Calculated properties

| compound | space group | functional | result |
|---|---|---|---|
| ZrMn2 | P63/mmc | DFT (r2SCAN) | mean Bader charge (Zr) 1.13 e; mean Bader charge (Mn) -0.57 e |
| wurtzite GeSi | - | r2SCAN shifted to the HSE06 gap | refractive index at long wavelengths 3.45; electronic permittivity 11.9; refractive index at 589 nm 4.00; birefringence at long wavelengths 0.116; birefringence at 589 nm 0.224; onset of direct absorption at 1 per μm 2.34 eV |
| BaSr6Ca8 | R-3 | DFT (r2SCAN) | mean Bader charge (Ba) 0.44 e |
| AuAlAt4 | I-4 | r2SCAN+rVV10 shifted to the HSE06 gap | refractive index at long wavelengths 2.39; electronic permittivity 5.74; refractive index at 589 nm 2.63; birefringence at long wavelengths 0.023; birefringence at 589 nm 0.027; onset of direct absorption at 1 per μm 2.31 eV |